Hf2TaC3 in #71 by PBEsol => DOS within ~0.2 eV of E_F 0.228 states/eV per atom